Calculations on an In atom (bonded to 6 O; to 5 O without the defect; 2.45 Å from the defect) at interstitial H (charge +1; as a hydroxyl; nearest metals In at 2.4 Å, In at 2.6 Å, Ga at 2.9 Å, Ga at 3.0 Å and Zn at 3.2 Å) in amorphous InGaZnO4 of low density (5.24 g/cm³) with LAK on r²SCAN geometries (remark: such values missed their lab check, which had only other elements; a learned potential made the glass) yield a ¹¹⁵In NQCC (C_Q) of 209 MHz. With LC-ωPBE-D3(BJ)/SMD//B3LYP-D4 with no outer waters, we obtain for the aqueous conversion of [ZrCl2(OH)3(H2O)]⁻ (octahedral, singlet) to [ZrCl2(OH)3(H2O)2]⁻ (pentagonal bipyramidal, singlet) (balanced by liquid water) (remark: not checked against measurements) a ΔG° at 25 °C of 38.7 kJ mol⁻¹.